| crystal | case | theory | remark | result |
|---|---|---|---|---|
| Se substituting for Si near the interface between SiO<sub>2</sub> and Si(001) | 3.7 Å deep in Si, measured from interface 1 | HISS | one site in one model; the same calculation in HSE06 missed its lab check | transition level above valence band of Si (+2/+1) 0.50 eV; transition level above valence band of Si (+1/0) 1.30 eV |
| a Si vacancy near the interface of HfO2/SiO2 on Si(001) | 7.2 Å into the Si from interface 1, the upper (001) face of Si against SiO2, at a site bonded to 4 Si | HISS | one site in one model; a nearby site is lower; a lower state of another sort isn't counted; the same calculation in HSE06 missed its lab check | transition level above valence band of Si (+1/0) 0.55 eV |
| Hf on Si's site near the interface of Hf0.5Zr0.5O2/SiO2 on Si(001) | amorphous Hf<sub>0.5</sub>Zr<sub>0.5</sub>O<sub>2</sub> side of the first SiO<sub>2</sub>/Hf<sub>0.5</sub>Zr<sub>0.5</sub>O<sub>2</sub> boundary, interface 2, depth 0.1 Å, site coordinated to 4 O | HISS | one site in one model; one charge is only metastable; not converged with the cell's size; the same calculation in HSE06 missed its lab check | transition level above valence band of Si (0/-1) 2.58 eV |
| regular Si-Si bond with added OH near the interface of Si4O5N2 on Si(001) | 1.0 Å deep in Si, measured from interface 1 | r2SCAN meta-GGA | one site in one model; a metastable level in HSE06; a lower structure may be missing; its rebonding leaves an atom further out short of a bond; the defect moves or rebonds away from this site; the same calculation in HSE06 missed its lab check | transition level above valence band of Si (0/-1) 0.02 eV |
| an N vacancy with added 2 H near the interface of Si2N2O on Si(001) | 0.2 Å into the Si from interface 1 | r2SCAN meta-GGA | one site in one model; one charge is only metastable; the same calculation in HSE06 missed its lab check | transition level above valence band of Si (0/-1) 0.77 eV |
| a Si dangling bond (backed by two Si and one O) with As in place of the Si near the interface of HfO2 on Si(001) | 0.5 Å into the Si from interface 1, the upper (001) face of Si against HfO2 | HSE06 hybrid DFT | one site in one model; this method missed its lab check | transition level above valence band of Si (0/-2) 0.95 eV |
| V_Si near the interface of ZrO<sub>2</sub>/SiO<sub>2</sub> on Si(001) | Si region, 7.2 Å from its upper (001) boundary with SiO<sub>2</sub> (interface no. 1), 4 Si in the site's first coordination shell | r2SCAN meta-GGA | one site in one model; the defect moves or rebonds away from this site; not converged with the cell's size; the same calculation in HSE06 missed its lab check | transition level above valence band of Si (-1/-2) 0.56 eV |
| O-vacancy defect near the interface between Al<sub>2</sub>O<sub>3</sub> and Si(001) | interface 2 (bottom Si(001) face against a-Al<sub>2</sub>O<sub>3</sub>), d = 5.3 Å into the Al<sub>2</sub>O<sub>3</sub>, site bonded to 3 Al atoms | r2SCAN meta-GGA | one site in one model; a metastable level in HSE06; the same calculation in HSE06 missed its lab check | transition level above valence band of Si (+1/0) 0.10 eV |
| Au on Si's site near the interface of pseudomorphic Si0.75Ge0.25 on Si(001) | 2.0 Å into the Si from interface 1, at a site bonded to 4 Si | HSE06 hybrid DFT | one site in one model; one charge is only metastable | transition level above valence band of Si (-1/-2) 1.17 eV; transition level below conduction band of Si (-1/-2) -0.04 eV |
| N-vacancy defect near the interface between Si<sub>3</sub>N<sub>4</sub> and Si(001) | depth 0.5 Å in Si (interface 2), site coordinated by 3 Si | TASK | one site in one model; one charge is only metastable; the carrier is trapped on other atoms nearby; its rebonding leaves an atom further out short of a bond; the same calculation in HSE06 missed its lab check | transition level above valence band of Si (+1/0) -0.22 eV |